{"compound": "glassy Si–B–O–N (39.2 at.% Si, 2.5 at.% B, 10.5 at.% O and 47.8 at.% N)", "method": "r²SCAN+rVV10", "remark": "a learned potential made the glass", "density [g/cm³]": 2.934, "Young's modulus [GPa]": 224, "mean coordination of the cations": 3.98, "mean bond length [Å]": 1.715, "formation energy [eV/atom]": -1.32}
{"compound": "glassy Ti–Nb–O (29.5 at.% Ti, 3.3 at.% Nb and 67.2 at.% O)", "method": "DFT-r2SCAN", "remark": "a learned potential made the glass", "static dielectric constant": 32.8}
{"compound": "glassy Sn–In–O (27.6 at.% Sn, 6.9 at.% In and 65.5 at.% O)", "method": "r²SCAN with HSE06's shift", "remark": "a learned potential made the glass", "theoretical Tauc gap [eV]": 2.13, "refractive index at 633 nm": 2.091}
{"compound": "glassy Ta–Bi–Nb–O (15.4 at.% Ta, 8 at.% Bi, 7.4 at.% Nb and 69.1 at.% O)", "method": "r²SCAN+rVV10", "remark": "a learned potential made the glass", "density [g/cm³]": 7.000, "Young's modulus [GPa]": 71.6, "mean coordination of the cations": 5.69, "mean bond length [Å]": 2.066, "formation energy [eV/atom]": -2.66}
{"compound": "glassy BN:H (30 at.% B, 25 at.% N and 45 at.% H, 1.892 g/cm3)", "method": "r²SCAN with HSE06's shift", "remark": "a learned potential made the glass; this method failed a lab check: refractive index", "refractive index at 633 nm": 1.964}
{"compound": "amorphous B70Si30 oxide", "method": "r²SCAN with HSE06's shift", "remark": "a learned potential made the glass", "theoretical Tauc gap [eV]": 8.20, "refractive index at 633 nm": 1.455}
{"compound": "glassy SiBC:H (5 at.% Si, 35 at.% B, 14 at.% C and 46 at.% H, 1.789 g/cm3)", "method": "r²SCAN+rVV10", "remark": "a learned potential made the glass", "Young's modulus [GPa]": 110, "mean coordination": 5.11, "mean bond length [Å]": 1.764, "formation energy [eV/atom]": 0.0566, "pressure [GPa]": 8.1}
{"compound": "glassy SiC1.656N0.469 (2.921 g/cm3)", "method": "r²SCAN+rVV10", "remark": "a learned potential made the glass", "Young's modulus [GPa]": 320, "mean coordination": 3.62, "mean bond length [Å]": 1.746, "formation energy [eV/atom]": 0.0655, "pressure [GPa]": -0.62}
{"compound": "amorphous Ge25Te61Se14", "method": "r²SCAN with HSE06's shift", "remark": "a learned potential made the glass", "refractive index at 1550 nm": 4.118}
{"compound": "glassy Hf–La–O–N (22.3 at.% Hf, 14.3 at.% La, 58.4 at.% O and 5.1 at.% N)", "method": "r²SCAN+rVV10", "remark": "a learned potential made the glass", "density [g/cm³]": 8.047, "Young's modulus [GPa]": 110, "mean coordination of the cations": 6.28, "mean bond length [Å]": 2.262, "formation energy [eV/atom]": -3.57}
{"compound": "glassy Ti–Pb–Bi–O (19.4 at.% Ti, 13.6 at.% Pb, 5.8 at.% Bi and 61.2 at.% O)", "method": "DFT-r2SCAN", "remark": "a learned potential made the glass", "static dielectric constant": 29.5}
{"compound": "glassy Si–K–P–O (18.7 at.% Si, 10.9 at.% K, 7.9 at.% P and 62.5 at.% O)", "method": "r²SCAN with HSE06's shift", "remark": "a learned potential made the glass", "theoretical Tauc gap [eV]": 6.82, "refractive index at 633 nm": 1.487}
{"compound": "amorphous As31S43Se26", "method": "r²SCAN+rVV10", "remark": "a learned potential made the glass", "density [g/cm³]": 3.483, "Young's modulus [GPa]": 14.4, "mean coordination": 2.30, "mean bond length [Å]": 2.303, "formation energy [eV/atom]": -0.0192}
{"compound": "glassy GeAsS (atomic ratio Ge:As:S = 36:19:45)", "method": "a learned potential", "density [g/cm³]": 3.565, "number density [atoms/nm³]": 39.17, "mean coordination": 2.877}
{"compound": "glassy InGeTeSe (atomic ratio In:Ge:Te:Se = 15:25:33:27)", "method": "r²SCAN+rVV10", "remark": "a learned potential made the glass", "density [g/cm³]": 5.317, "Young's modulus [GPa]": 26.1, "mean coordination": 3.04, "mean bond length [Å]": 2.654, "formation energy [eV/atom]": -0.198}
{"compound": "glassy Zr–Ti–Bi–O (19 at.% Zr, 11.2 at.% Ti, 3.7 at.% Bi and 66 at.% O)", "method": "r²SCAN+rVV10", "remark": "a learned potential made the glass", "density [g/cm³]": 5.442, "Young's modulus [GPa]": 123, "mean coordination of the cations": 6.15, "mean bond length [Å]": 2.092, "formation energy [eV/atom]": -3.33}
{"compound": "glassy GeSbS (atomic ratio Ge:Sb:S = 47:23:30)", "method": "r²SCAN+rVV10", "remark": "a learned potential made the glass", "density [g/cm³]": 4.691, "Young's modulus [GPa]": 43.5, "mean coordination": 3.22, "mean bond length [Å]": 2.514, "formation energy [eV/atom]": -0.0236}
{"compound": "amorphous Zn39Si28W20Ga13 oxide", "method": "DFT-r2SCAN", "remark": "a learned potential made the glass", "static dielectric constant": 7.43}
{"compound": "amorphous Zr50Bi40Nb10 oxide", "method": "r²SCAN with HSE06's shift", "remark": "a learned potential made the glass", "theoretical Tauc gap [eV]": 3.74, "refractive index at 633 nm": 2.312}
{"compound": "glassy Si–Al–O–N (27.9 at.% Si, 12 at.% Al, 33.1 at.% O and 27.1 at.% N)", "method": "r²SCAN+rVV10", "remark": "a learned potential made the glass", "density [g/cm³]": 2.870, "Young's modulus [GPa]": 164, "mean coordination of the cations": 4.06, "mean bond length [Å]": 1.734, "formation energy [eV/atom]": -2.09}
{"compound": "glassy GeSbSeS (atomic ratio Ge:Sb:Se:S = 22:36:11:31)", "method": "DFT-r2SCAN", "remark": "a learned potential made the glass", "static dielectric constant": 21.3}
{"compound": "amorphous Ge36As6Se49S9", "method": "DFT-r2SCAN", "remark": "a learned potential made the glass", "static dielectric constant": 11.0}
{"compound": "glassy Si–Zr–O (26 at.% Si, 7.3 at.% Zr and 66.7 at.% O)", "method": "r²SCAN with HSE06's shift", "remark": "a learned potential made the glass", "theoretical Tauc gap [eV]": 5.81, "refractive index at 633 nm": 1.600}
{"compound": "glassy SiN0.37 (2.443 g/cm3)", "method": "r²SCAN with HSE06's shift", "remark": "a learned potential made the glass; this method failed a lab check: refractive index", "refractive index at 633 nm": 3.515}
{"compound": "glassy Ga–Sn–In–O (22.6 at.% Ga, 11.7 at.% Sn, 3.4 at.% In and 62.3 at.% O)", "method": "DFT-r2SCAN", "remark": "a learned potential made the glass", "static dielectric constant": 12.3}
{"compound": "glassy Si–Ca–O–N (29.6 at.% Si, 12.7 at.% Ca, 29.4 at.% O and 28.3 at.% N)", "method": "r²SCAN+rVV10", "remark": "a learned potential made the glass", "density [g/cm³]": 2.845, "Young's modulus [GPa]": 122, "mean coordination of the cations": 4.63, "mean bond length [Å]": 1.998, "formation energy [eV/atom]": -2.15}
{"compound": "amorphous Zn50Ge25W20Al5 oxide", "method": "r²SCAN+rVV10", "remark": "a learned potential made the glass", "density [g/cm³]": 5.364, "Young's modulus [GPa]": 65.9, "mean coordination of the cations": 4.51, "mean bond length [Å]": 1.899, "formation energy [eV/atom]": -1.90}
{"compound": "glassy Hf–Lu–O (21.4 at.% Hf, 14.3 at.% Lu and 64.3 at.% O)", "method": "r²SCAN with HSE06's shift", "remark": "a learned potential made the glass", "theoretical Tauc gap [eV]": 5.50, "refractive index at 633 nm": 2.049}
{"compound": "glassy Ta–Ti–Te–O (15.4 at.% Ta, 9.2 at.% Ti, 6.2 at.% Te and 69.2 at.% O)", "method": "r²SCAN with HSE06's shift", "remark": "a learned potential made the glass", "theoretical Tauc gap [eV]": 4.26, "refractive index at 633 nm": 2.155}
{"compound": "glassy GeTeSe (atomic ratio Ge:Te:Se = 40:33:27)", "method": "r²SCAN with HSE06's shift", "remark": "a learned potential made the glass", "refractive index at 1550 nm": 3.722}
{"compound": "glassy GeTeSe (atomic ratio Ge:Te:Se = 24:26:50)", "method": "DFT-r2SCAN", "remark": "a learned potential made the glass", "static dielectric constant": 11.4}
{"compound": "glassy Si–K–P–O (21 at.% Si, 11.4 at.% K, 5.7 at.% P and 61.9 at.% O)", "method": "r²SCAN with HSE06's shift", "remark": "a learned potential made the glass", "theoretical Tauc gap [eV]": 6.51, "refractive index at 633 nm": 1.477}